Computed values

According to HSE06@PBE, a sheet of WS2 (+0.8% biaxial strain in its plane) has a computed lowest direct band-gap energy E_dir of 2.197 eV.
According to DFT (PBE), Zn3PbSn2P6 [No. 115] ((100)-plane biaxial strain: -3.6%, cell clamped out of plane) (remark: doubtful: the gap is so narrow that the bands may be crossed or inverted) has a computed lowest direct band-gap energy E_dir of 0.256 eV.